Simulation summary

## AgSn (space group P4/mmm)
r2SCAN meta-GGA results
density of states within about 0.2 eV of the Fermi energy: 0.337 states/eV per atom
Fermi-surface average of vF: 12.74 10⁵ m/s

## WReS2Te2 (space group P3m1)
r²SCAN+rVV10 results
density of states within about 0.2 eV of the Fermi energy: 0.509 states/eV per atom

## YMnSi (space group P4/nmm)
DFT (PBEsol) results
density of states within about 0.2 eV of the Fermi energy: 0.816 states/eV per atom
spin polarisation near the Fermi level: -39.67 %
maximum site-projected spin moment: 1.956 Bohr magnetons

## Cu3Co2Ni (space group P4/mmm)
WC results
density of states within about 0.2 eV of the Fermi energy: 1.099 states/eV per atom
spin polarisation near the Fermi level: -61.19 %
maximum site-projected spin moment: 1.784 Bohr magnetons

## TiW3CN3 (space group P3m1)
DFT (PBE) results
density of states within about 0.2 eV of the Fermi energy: 0.443 states/eV per atom

## VSe2 (vanadium diselenide), 2D slab
DFT (PBEsol) results
density of states within about 0.2 eV of the Fermi energy: 0.553 states/eV per atom
spin polarisation near the Fermi level: -10.46 %

## Fe2Co3Cu3 (space group P4mm)
PBE+D2 results
density of states within about 0.2 eV of the Fermi energy: 0.835 states/eV per atom
spin polarisation near the Fermi level: -61.18 %
maximum site-projected spin moment: 2.739 Bohr magnetons

## Pd2Si (palladium silicide) (space group P63/mmc)
r2SCAN meta-GGA results
density of states within about 0.2 eV of the Fermi energy: 0.429 states/eV per atom

## PtNi3Ge4 (space group Pm), +1% biaxial strain in the (100) plane
DFT (PBEsol) results
density of states within about 0.2 eV of the Fermi energy: 0.377 states/eV per atom

## W2AlN3 (space group Immm), at 8 GPa
r2SCAN meta-GGA results
density of states within about 0.2 eV of the Fermi energy: 0.244 states/eV per atom

## TaNiIn2 (space group I4/mmm)
DFT (PBEsol) results
density of states within about 0.2 eV of the Fermi energy: 1.365 states/eV per atom
Fermi-surface average of vF: 2.017 10⁵ m/s

## BeHgS2 (space group P4/mmm)
DFT (PBE) results
density of states within about 0.2 eV of the Fermi energy: 0.232 states/eV per atom
Fermi-surface average of vF: 6.777 10⁵ m/s

## Hf3Cu4Ge2 (space group P-62m)
r2SCAN meta-GGA results
density of states within about 0.2 eV of the Fermi energy: 0.303 states/eV per atom

## Cu2ZnPbO4 (space group P-3m1)
PBE+U results
density of states within about 0.2 eV of the Fermi energy: 0.858 states/eV per atom
maximum site-projected spin moment: 0.000 Bohr magnetons

## C15 TaCo2
DFT (PBE) results
remark: doubtful: the average over energy may be far from the value at the Fermi level itself, and can even change the other way
density of states within about 0.2 eV of the Fermi energy: 1.419 states/eV per atom
spin polarisation near the Fermi level: -22.36 %

## Sn3Sb2 (space group Pn-3m), +1% biaxial strain in the (001) plane
DFT (PBE) results
remark: doubtful: the k-mesh, or the interpolation on it, may be too coarse
density of states within about 0.2 eV of the Fermi energy: 0.322 states/eV per atom

## AlNb3 (space group R-3m)
BLYP results
density of states within about 0.2 eV of the Fermi energy: 0.812 states/eV per atom
Fermi-surface average of vF: 4.540 10⁵ m/s

## TiCoCuAg (space group P4mm)
DFT (PBEsol) results
density of states within about 0.2 eV of the Fermi energy: 0.888 states/eV per atom
direction-averaged Drude plasma frequency: 3.728 eV
Drude plasma frequency for light polarized in the basal plane: 4.089 eV
unscreened plasma frequency along c: 2.871 eV
direction-averaged resistivity scaling figure of merit (ρ0λ): 11.36 10⁻¹⁶ Ω m²
ρλ perpendicular to the c-axis: 9.635 10⁻¹⁶ Ω m²

## RuIrNi2Al4 (space group R-3m)
DFT (PBE) results
density of states within about 0.2 eV of the Fermi energy: 0.547 states/eV per atom

## GdYO2 (space group R3m), +2% biaxial strain in the (0001) plane
r²SCAN+rVV10 results
remark: doubtful
density of states within about 0.2 eV of the Fermi energy: 0.876 states/eV per atom
spin polarisation near the Fermi level: 0.12 %

## Mg3CuO4 (space group Pm-3m)
DFT (PBEsol) results
density of states within about 0.2 eV of the Fermi energy: 0.170 states/eV per atom
GH: 108.5 GPa
VRH-averaged elastic modulus E: 269.1 GPa
C11: 295.9 GPa
C12: 110.4 GPa
C44: 120.5 GPa

## Fe3NiP4 (space group Pm)
optB88-vdW results
density of states within about 0.2 eV of the Fermi energy: 0.375 states/eV per atom

## CaP6 (space group Pm-3m)
DFT-LDA results
density of states within about 0.2 eV of the Fermi energy: 0.418 states/eV per atom

## ordered In0.5Ga0.5As0.25Sb0.75 (space group R3m)
revPBE results
remark: doubtful
density of states within about 0.2 eV of the Fermi energy: 0.021 states/eV per atom

## Mo3Cr3Ga2 (space group R32), on the lattice of Mo3Cr3Si2
DFT (PBE) results
density of states within about 0.2 eV of the Fermi energy: 0.595 states/eV per atom

## CaSnBi2 (space group P4/mmm)
r2SCAN meta-GGA results
density of states within about 0.2 eV of the Fermi energy: 0.496 states/eV per atom

## AlCu (space group P-6m2), +2% uniaxial strain along [1-100]
DFT (PBE) results
density of states within about 0.2 eV of the Fermi energy: 0.244 states/eV per atom
Fermi-surface average of vF: 8.619 10⁵ m/s
energy relative to the unstrained structure: 1.371 meV/atom
σ (uniaxial, tension positive): 1.599 GPa

## CaF2-type cobalt disilicide, +2% biaxial strain in the (001) plane
r2SCAN meta-GGA results
density of states within about 0.2 eV of the Fermi energy: 0.320 states/eV per atom
Fermi-surface average of vF: 7.892 10⁵ m/s

## Ge2SiC (space group R3m)
r2SCAN meta-GGA results
density of states within about 0.2 eV of the Fermi energy: 0.105 states/eV per atom

## ErGa3 (space group Pm-3m), at 15 GPa
DFT (PBE) results
remark: doubtful: the run may have ended in a false, metastable or unconverged electronic or spin state
density of states within about 0.2 eV of the Fermi energy: 3.060 states/eV per atom
Fermi-surface average of vF: 0.903 10⁵ m/s
spin polarisation near the Fermi level: -91.97 %
maximum site-projected spin moment: 2.604 Bohr magnetons

## PdIrGe (space group P4/nmm), on the lattice of PdNiGe
DFT (PBE) results
density of states within about 0.2 eV of the Fermi energy: 0.631 states/eV per atom
direction-averaged Drude plasma frequency: 4.943 eV
Drude plasma frequency for light polarized in the basal plane: 5.531 eV
unscreened plasma frequency along c: 3.482 eV
direction-averaged resistivity scaling figure of merit (ρ0λ): 9.887 10⁻¹⁶ Ω m²
ρλ perpendicular to the c-axis: 8.341 10⁻¹⁶ Ω m²

## MgRuP2 (space group R3m)
DFT (PBEsol) results
density of states within about 0.2 eV of the Fermi energy: 0.818 states/eV per atom
Fermi-surface average of vF: 3.539 10⁵ m/s